First-principles data

When Mg-site Li (Li_Mg) in Mg3NH3 [Pm-3m] (1/12 substitution) is calculated with SevenNet-l3i5 (machine-learned potential), the substitution energy is 0.43 eV.
When Sn-site Al (Al_Sn) in 2H-SnS2 [P-3m1] (1-in-9 doping, with -1.2% equibiaxial strain parallel to (0001)) is calculated with LDA, the substitution energy is -0.94 eV.